Calculated properties

| formula | symmetry | system | method | remark | result |
|---|---|---|---|---|---|
| orthorhombic hafnium dioxide (HfO$_2$) | Pca2$_1$ | cobalt in an interstitial position (Co$_{i}$), in the lowest form on its migration path | hybrid DFT (HSE06) | the supercell may bias an open shell's anisotropy; not checked against measurements | lowest principal value of the defect elastic dipole, q = +3, Fermi energy at the valence-band maximum (expansion positive) 11.5 eV; middle of the three eigenvalues of the elastic dipole P, charge state q = +3, Fermi level pinned at the VBM, P > 0 for expansion 16.5 eV; largest eigenvalue of the defect force-dipole tensor at charge +3, with the Fermi level at the valence band edge (positive when the defect expands the lattice) 39.2 eV |
| wurtzite AlN with 8.33% Zn and 8.33% Zr on the cation sublattice | - | (0001) film at -2% biaxial strain, one quasi-random Al40Zn4Zr4N48 cell | DFT-PBEsol | not checked against measurements | v$_L$ along c at constant D 9.76 km s⁻¹ |
| a-In–Ga–Zn–O with cation ratio In:Ga:Zn = 1:3:6 | - | Ga atom (bonded to 4 O at 1.84 to 1.88 Å), defect-free, quenched sample 3 | LAK on r²SCAN geometries | such values missed their lab check; a learned potential made the glass | C_Q(⁷¹Ga) 11.1 MHz |
| [Hf(HO$_2$)$_2$(OH)$_2$(H$_2$O)$_2$] in aqueous solution | - | distorted pentagonal bipyramidal, singlet, ligand bound by 2 O and 1 OH, protonated at O and coordinated O; ligand, in any protonation state: peroxide | ωB97M-V/SMD//B3LYP-D4 with no outer waters | - | E(HOMO) -9.862 eV; lowest unoccupied MO energy (orbital may be spatially diffuse) 0.639 eV; implicit-solvent free energy of solvation -231.8 kJ mol⁻¹; dipole moment μ 16.45 D |
| reaction of adsorbed Co(CH$_2$CHCH$_2$) with adsorbed H to give adsorbed Co and adsorbed CH$_3$CHCH$_2$ on Al/Co-terminated CoAl(110) | - | - | harmonic transition-state theory on RPBE//rev-vdW-DF2 | the program warned about an electronic state; may include the slab's own magnetism | log10 of the forward rate constant in site⁻¹ s⁻¹ at 200 °C and unit coverages -4.8; log10 of the forward rate constant in site⁻¹ s⁻¹ at 300 °C and unit coverages -1.8; log10 of the forward rate constant in site⁻¹ s⁻¹ at 400 °C and unit coverages 0.3 |
| InGaZnO4 | P2/m | interstitial O, with its cations ordered, net spin 1 μB at charge +1 and 0 μB at charge 0 | DFT (r2SCAN) | one charge would lose its carrier to a band; such values missed their lab check | 1D effective phonon energy ħΩ, charge +1, +1/0 CCD 22 meV; E(q = 0, R$_{eq}$ of q = +1) − E(q = 0, R$_{eq}$ of q = 0) 1.13 eV; Huang–Rhys factor S for relaxation in charge state 0 from the geometry of charge state +1 30; 1D effective phonon energy ħΩ, charge 0, +1/0 CCD 33 meV; luminescence band width at 0 K for capture of an electron by the defect with charge +1 0.57 eV |
| SiH$_4$ on O-precovered Ru(0001) (quarter monolayer, hcp hollows, 2×2 periodicity) | - | coverage 0.99 per nm², reacted: split into SiH2 (on Ru) and 2 × H (on Ru), 2 Si-H bonds opened | RPBE | not checked against measurements | reactive adsorption energy relative to the gas-phase molecule (negative = exothermic) -1.46 eV |
| α-cristobalite SiO$_2$(101) terminated by 4.9 non-geminal single silanol groups per nm² | - | reaction Mg-O-H* + Hf(NMe2)4 → Mg-O-Hf(NMe2)3* + HNMe2 (next cycle's ligand exchange; following O-H* + MgCp2 → O-Mg(C5H5)* + CpH and then O-Mg(C5H5)* + H2O → O-Mg(OH)* + CpH; the grafted Mg is bonded to two O and one OH of the surface), 1.63 nm² cell | transition-state theory on ωB97M-V//r²SCAN+rVV10 | r2SCAN+rVV10 missed its lab check on barriers; a barrierless path may exist; a lower path may exist; other bonds change too; the products lie above the transition state; the reference surface relaxed to a lower form | log k (base 10, s⁻¹) referenced to the adsorbed state, T = 100 °C 2.9; log k (base 10, s⁻¹) referenced to the adsorbed state, T = 200 °C 4.9; log k (base 10, s⁻¹) referenced to the adsorbed state, T = 300 °C 6.2; log k (base 10, s⁻¹) referenced to the adsorbed state, T = 400 °C 7.2 |
| the aqueous conversion of [TaO(OH)3(H2O)2] (octahedral, singlet) to [Ta(OH)5(H2O)] (octahedral, singlet) | - | balanced by liquid water | ωB97M-V/SMD//B3LYP-D4 with 12 explicit outer waters and a learned potential's vibrations | not checked against measurements; unsure by about 10 kJ/mol | change in standard Gibbs free energy at 25 °C 1.0 kJ mol⁻¹ |
| 4H-SiC | P63mc | B on Si's site next to interstitial H, 4H polytype, charge -1, spin 1/2, on the hexagonal site of Si, about C3v symmetry, nucleus: B with 3 C at 1.66 to 1.67 Å and 1 H at 1.71 Å, part of the defect and with the most spin | hybrid DFT (HSE06) | in a test radical the isotropic part was over 25% off the all-electron value | smallest-magnitude principal value of the ¹¹B hyperfine tensor 26.8 MHz; middle ¹¹B hyperfine tensor eigenvalue (ordered by magnitude) 26.8 MHz; largest-magnitude principal value of the ¹¹B hyperfine tensor 99.4 MHz; core-polarization correction to the ¹¹B Fermi-contact hyperfine coupling -33.4 MHz |
| the reaction Co(CH2CCH2)* → Co* + CH2CCH2* on Co(0001) | - | - | harmonic transition-state theory on rev-vdW-DF2 | this method missed its lab check on barriers; the program warned about an electronic state | base-10 logarithm of the forward reaction rate constant in s⁻¹ at 200 °C 8.1; base-10 logarithm of the forward reaction rate constant in s⁻¹ at 300 °C 9.0; base-10 logarithm of the forward reaction rate constant in s⁻¹ at 400 °C 9.6; log₁₀(k_−1/s⁻¹), reverse step, per site with θ = 1 for each reacting adsorbate, T = 300 °C 10.7 |
| β-trisilicon tetranitride | - | hydrogen–boron defect pair (H$_{i}$–B$_{Si}$), net spin 0 μB at charge 0 and 1 μB at charge -1, in a metastable form at charge 0 | HISS | a lower electronic state was found; one charge is never the lowest (negative U); one vibration describes it poorly; such values missed their lab check | Huang–Rhys factor S for relaxation in charge state 0 from the geometry of charge state -1 17; 1D effective phonon energy ħΩ, charge 0, 0/-1 CCD 325 meV; 1D effective phonon energy ħΩ, charge -1, 0/-1 CCD 66 meV |
| reaction CO(OH)$_2$(g) → HOCO$_2$(g) + H(g) | - | parent molecule: carbonic acid | r²SCAN-D4//ωB97X-D3(BJ) | not checked against measurements | bond dissociation energy (BDE) at 0 K 4.27 eV |
| transition state in the aqueous cleavage of the Si-O bond of Si(CH3)2-O in the ring Si(CH3)2O(SiH2O)2 (a cluster model of a low-k organosilicate) by acid hydrolysis with H3O⁺ | - | 3 further explicit waters, etchant at 1 mol/L, direct path with no adduct; at this point: Si-O forms, Si-O breaks and 2 H transfers | ωB97M-V/SMD//B3LYP-D4 | - | Si-O WBO (bond to leaving group) 0.41; IAO net charge q(Si) of the central atom 1.65 e; IAO-derived partial atomic charge on the O being displaced -0.90 e; bond order (Wiberg) of the nascent Si–O bond 0.28 |
| bare, unpassivated (100) TiN | - | surface N atom (bonded to 5 Ti, and to B of the adsorbate; 0.2 Å above the adsorbate-free surface's top heavy atom) beside intact adsorbed BCl3, coverage 0.86 per nm² | r²SCAN ΔSCF on r²SCAN+rVV10 geometries | its lab check passed, but had no case like this | binding energy E$_b$ of the nitrogen 1s level with respect to the Fermi energy after calibration to one experimental line 397.52 eV; N 1s core-level shift with respect to the substrate line 0.30 eV; initial-state contribution to the substrate-referenced nitrogen 1s binding-energy shift -0.10 eV; final-state term of ΔE$_B$(N 1s) relative to the substrate peak 0.40 eV |
| Si(100)-(2×1), with one Cl on each dimer atom | - | etch step (*O)(*Si)(*SiCl)SiCl + HCl(g) → (*Si)(*SiCl)SiCl2···*OH (HCl adding across the Si-O back bond; O inserted in one of its back bonds), 1.18 nm² cell | r²SCAN+rVV10 | its k-points omit Γ, so the gap may be too wide | highest occupied level of the slab relative to the vacuum level before reaction -6.27 eV; slab LUMO energy vs. vacuum before the reaction step -4.56 eV |
| reaction CuF(OH)(g) + e⁻ → Cu(OH)⁻(g) + F(g) | - | - | r²SCAN-D4//ωB97X-D3(BJ) | not checked against measurements; the double hybrid and the other functionals disagree | minimum energy thermochemically required for the reaction at 0 K 3.18 eV |
| an adlayer of atomic C on Al/Ir-terminated IrAl(110) | - | 1.02 nm² cell | r²SCAN+rVV10//rev-vdW-DF2 | not checked against measurements; the surface itself rearranges; at best metastable in rev-vdW-DF2 | E$_{form}$ per adsorbate (mean, 7.8 nm⁻², reference states CH$_4$(g), H$_2$(g)) 3.21 eV |
| post-reactive complex for Al(CH$_3$)$_3$ + Si(OCH$_3$)(OSiH$_3$)$_3$ → Al(CH$_3$O)(CH$_3$)$_2$ + Si(CH$_3$)(OSiH$_3$)$_3$ (gas phase) | - | singlet; second reactant: a molecular model of a methoxy group; surface modeled: silica | PW6B95-D3(BJ)//ωB97X-D3(BJ) | not checked against measurements | enthalpy at 298 K with respect to the infinitely separated reactants -123.5 kJ mol⁻¹ |
| Si$_2$H$_6$* → 2 SiH$_3$* on Si-terminated TaSi$_2$(10$\bar{1}$2) | - | - | RPBE//rev-vdW-DF2 | it probably has a faster way to split; no saddle, as the path falls straight to the products | maximum energy along the proposed reaction path, relative to the gas-phase reactant -0.21 eV |
| cubic Y2O3 | Ia-3 | interstitial H, charge 0, spin 1/2, about C3 symmetry, nucleus: Y with 6 O at 2.25 to 2.32 Å, 4.14 Å from the atom with the most spin, mean of 3 alike | r²SCAN on HSE06 geometries | this charge is never the stable one; the isotropic part lacks core polarization | A$_{iso}$(⁸⁹Y) -0.22 MHz; axial component b of the ⁸⁹Y hyperfine tensor (where A∥ = a + 2b) -0.20 MHz |
| bare Pt(111) | - | one impact of a neutral 14.3 eV Xe atom, incident at 45° from the normal, on a line that passes 1.61 Å from Pt at the top and 1.20 Å from Pt at the top, slab at 0 K, depths below the host's highest atom, negative above it | r²SCAN molecular dynamics | one trajectory, not a mean | E$_{kin}$,slab(t = 90.1 fs) 0.97 eV; E$_{kin}$,slab(t = 104.3 fs) 2.09 eV; E$_{kin}$,slab(t = 128.4 fs) 3.71 eV; E$_{kin}$,slab(t = 186 fs) 2.86 eV; E$_{kin}$,slab(t = 242.2 fs) 1.62 eV; E$_{kin}$,slab(t = 279.9 fs) 1.89 eV |
| clean Mo(110) surface | - | surface Mo atom (bonded to 10 Mo, and to F of the adsorbate; level with the adsorbate-free surface's top heavy atom; one of 2 alike) beside intact adsorbed hexafluorobutadiene, coverage 0.89 per nm² | r²SCAN+rVV10 | at best metastable, as a reacted form is lower | shortest Mo–Mo bond length 2.66 Å; longest Mo–Mo bond length 3.17 Å; Mo–F(ads) bond length 2.50 Å |
| cubic carbon (C) | Fd$\bar{3}$m | in tension along [211], other stresses relaxed | DFT (r2SCAN) | - | spacing of the C-C neighbours stretched most by the load at 0% strain in tension 1.541 Å; spacing of the C-C neighbours stretched most by the load at 1% strain in tension 1.554 Å; spacing of the C-C neighbours stretched most by the load at 2.5% strain in tension 1.574 Å; spacing of the C-C neighbours stretched most by the load at 5% strain in tension 1.611 Å; spacing of the C-C neighbours stretched most by the load at 7.5% strain in tension 1.653 Å; spacing of the C-C neighbours stretched most by the load at 10% strain in tension 1.702 Å |